First-principles data

Q: What does HSE06@PBE give for the rutile hafnium(IV) oxide(0 0 1) surface (P4_2/mnm) (9.6 Å film)?
A: The VBM depth below vacuum is 7.21 eV.

Q: What does WC give for the CaMgIn(0 0 1) surface (P4/nmm) (16.4 Å film)?
A: The work function is 2.03 eV.

Task: estimate the BEEF-vdW result for Ti4MnFe2Pd (P4/mmm).
Answer: D(E) averaged from about 0.4 eV below to about 0.4 eV above E_F 0.632 states/eV per atom

Q: What does vdW-DF2 give for HfVSn2O8 (Immm)?
A: The aggregate compressional wave velocity V_P is 6.734 km s⁻¹, the transverse acoustic velocity v_T in polycrystalline form is 3.703 km s⁻¹ and the Debye temperature from elastic constants is 528.5 K.

Q: What does PBEsol give for the NbCr2(10-10) surface (P6_3/mmc) (12.6 Å film)?
A: The surface energy per unit area is 3.24 J/m2.

Q: What does MVS give for La2Pt3AuAl4 (P-4m2)?
A: The D(E) averaged from about 0.4 eV below to about 0.4 eV above E_F is 0.646 states/eV per atom.

Task: estimate the HSE06 result for the BaAg2AlSe4(0 1 0) surface (I222) (10.7 Å film).
Answer: calculated band-gap energy 0.00 eV

Q: What does LAK give for Va_Y^× in scheelite-type yttrium vanadate (24-atom cell)?
A: The total spin moment m_s of the cell is 3 μB and the largest single-site spin moment (m_max) is 0.436 μB.

Q: What does PBEsol+DMFT give for Mn3IrRhSe8 (Cm) (remark: not the ground state)?
A: The largest long-lived d-shell local moment in the paramagnetic state is 4.408 μB and the highest instantaneous on-site magnetic moment of the d electrons is 4.460 μB.

Task: estimate the r2SCAN result for Cr4Fe (C2/m) (remark: doubtful).
Answer: frequency of the lowest Γ-point optical mode (negative values denote imaginary frequencies) 175.2 cm-1

Q: What does r2SCAN-L give for Nb-site vanadium in NbReS4 (P-1) (1 in 6) (remark: doubtful: the cells may differ in a second way, such as a distortion that only some of them made, so their differences needn't come from the stated change)?
A: The D(E) averaged from about 0.4 eV below to about 0.4 eV above E_F is 0.336 states/eV per atom.

Q: What does PET-OMAD-S (machine-learned potential) give for Zn_Al in Pt2CuAl (P4/mmm) (1 in 8)?
A: The substitution energy E_sub is 1.16 eV.

Q: What does LDA give for Cu_i^× in CdHg2S3 (C2) (24-atom cell, from the pure elements) (remark: doubtful: it includes the strain energy of another functional's geometry)?
A: The defect formation enthalpy ΔH_f is 0.99 eV.

Q: What does LDA give for Zr_La in La2InGe2 (P4/mbm) (25% Zr)?
A: The D(E) averaged from about 0.4 eV below to about 0.4 eV above E_F is 0.433 states/eV per atom.

Task: estimate the rMS-RPBEl result for the (100) surface of Ti2Pt2Pd (P4/mbm) (3.6 Å film) (remark: doubtful: it includes the strain energy of another functional's geometry).
Answer: surface energy per unit area 1.86 J/m2

Task: estimate the r2SCAN+SOC result for SrMg2InSn (I4mm).
Answer: D(E) averaged from about 0.2 eV below to about 0.2 eV above E_F 0.232 states/eV per atom